First-principles data

ScZrCo (Cm) by r2SCAN meta-GGA -> elastic constant (C44) 41.9 GPa, elastic constant (C55) 49.8 GPa, elastic constant (C66) 42.8 GPa, elastic constant (C15) 0.7 GPa, elastic constant (C25) -1.9 GPa, elastic constant (C35) 6.4 GPa
ScHf2Fe4Si4 (C2/m) by r2SCAN meta-GGA -> elastic constant (C11) 285 GPa, elastic constant (C12) 94.9 GPa, elastic constant (C13) 77.6 GPa, elastic constant (C22) 255 GPa, elastic constant (C23) 87.7 GPa, elastic constant (C33) 256 GPa
WCoRuIr (Pmmm) by r2SCAN meta-GGA -> elastic constant (C44) 245 GPa, elastic constant (C55) 230 GPa, elastic constant (C66) 225 GPa
La4RuGe (C2/c) by r2SCAN meta-GGA -> elastic constant (C11) 68.9 GPa, elastic constant (C12) 24.6 GPa, elastic constant (C13) 27.8 GPa, elastic constant (C22) 54.0 GPa, elastic constant (C23) 17.6 GPa, elastic constant (C33) 69.3 GPa
Al2TiBr8 (Pnnm) by r²SCAN+U+rVV10 -> elastic constant (C11) 41.2 GPa, elastic constant (C12) 6.1 GPa, elastic constant (C13) 5.4 GPa, elastic constant (C22) 18.5 GPa, elastic constant (C23) 9.7 GPa, elastic constant (C33) 10.6 GPa
MgRuO4 (P2_1/c) by r2SCAN meta-GGA -> elastic constant (C44) 130 GPa, elastic constant (C55) 88.0 GPa, elastic constant (C66) 130 GPa, elastic constant (C15) 18.0 GPa, elastic constant (C25) -41.1 GPa, elastic constant (C35) -0.9 GPa
C13H13NO2 (P2_1) by r²SCAN+rVV10 -> elastic constant (C11) 20.7 GPa, elastic constant (C12) 8.8 GPa, elastic constant (C13) 14.4 GPa, elastic constant (C22) 15.3 GPa, elastic constant (C23) 9.0 GPa, elastic constant (C33) 20.6 GPa
Y2IrSi3 (Fmmm) by r2SCAN meta-GGA -> elastic constant (C11) 165 GPa, elastic constant (C12) 42.0 GPa, elastic constant (C13) 51.5 GPa, elastic constant (C22) 291 GPa, elastic constant (C23) 97.1 GPa, elastic constant (C33) 281 GPa
La4SiAsSe2 (P2/m) by r²SCAN+rVV10 -> elastic constant (C44) 56.2 GPa, elastic constant (C55) 55.7 GPa, elastic constant (C66) 42.3 GPa, elastic constant (C15) -20.2 GPa, elastic constant (C25) 20.6 GPa, elastic constant (C35) 0.3 GPa
C2H5CuO4P (P2_1/c) by r²SCAN+rVV10 -> elastic constant (C44) 14.4 GPa, elastic constant (C55) 5.0 GPa, elastic constant (C66) 7.3 GPa, elastic constant (C15) 4.1 GPa, elastic constant (C25) -0.8 GPa, elastic constant (C35) -0.3 GPa
Sc2AgAl (Fm-3m) by r2SCAN meta-GGA -> elastic constant (C11) 113 GPa, elastic constant (C12) 71.3 GPa, elastic constant (C44) 64.9 GPa
NH4VO(PO4)·H2O (P2_1) by r²SCAN+U+rVV10 -> elastic constant (C44) 16.8 GPa, elastic constant (C55) 10.3 GPa, elastic constant (C66) 15.4 GPa, elastic constant (C15) -4.0 GPa, elastic constant (C25) -0.9 GPa, elastic constant (C35) 0.0 GPa
Co3PdGa4 (Pmmm) by r2SCAN meta-GGA -> elastic constant (C11) 253 GPa, elastic constant (C12) 137 GPa, elastic constant (C13) 135 GPa, elastic constant (C22) 283 GPa, elastic constant (C23) 85.1 GPa, elastic constant (C33) 281 GPa
sinoite (disilicon dinitride oxide) by r2SCAN meta-GGA -> elastic constant (C44) 144 GPa, elastic constant (C55) 63.9 GPa, elastic constant (C66) 79.4 GPa
Fe2NiB (I-4) by r2SCAN meta-GGA -> elastic constant (C11) 330 GPa, elastic constant (C12) 189 GPa, elastic constant (C13) 136 GPa, elastic constant (C33) 367 GPa, elastic constant (C44) 97.7 GPa, elastic constant (C66) 116 GPa
BiAsN (C2/m) by r²SCAN+rVV10 (remark: elastically unstable) -> elastic constant (C11) 120 GPa, elastic constant (C12) -3.9 GPa, elastic constant (C13) -0.7 GPa, elastic constant (C22) 115 GPa, elastic constant (C23) -0.6 GPa, elastic constant (C33) 15.7 GPa